## dissociative electron capture by gaseous BCl2(NH2) to form the BCl2⁻ anion and neutral NH2
PBE0-D3(BJ)//ωB97X-D3(BJ) results
remark: not checked against measurements
reaction threshold energy from thermochemistry at 0 K: 4.48 eV

## amorphous InGaZnO4 cooled from the melt at 270 K/ps, O atom (bonded to 3 In and 1 Ga at 1.82 to 2.24 Å), pristine, quenched model 7
HSE06 on r2SCAN geometries results
remark: such values missed their lab check; a learned potential made the glass
¹⁷O quadrupolar coupling constant C_Q: -2.74 MHz

## cubic ScAl3 (Pm-3m), vacancy-mediated migration of chromium, occupying the Al lattice site, associated with a missing Al atom
PBEsol on r2SCAN geometries results
remark: the same calculation in r2SCAN missed its lab check
diffusion activation energy at constant vacancy concentration: 1.33 eV

## second transition state in the aqueous cleavage of the Hf-O bond of Hf(OH)3-OHf(OH)3 (a cluster model of HfO2) by HO2⁻ (keeping its O-O bond), 3 further explicit waters, etchant at 1 mol/L, a path on which the metal first binds the new group; at this point: H transfer
ωB97M-V/SMD//B3LYP-D4 results
Hf-O Wiberg bond order (bond to the leaving group): 0.45
IAO charge on the central Hf atom: 1.70 e
IAO atomic charge on the departing O atom: -0.82 e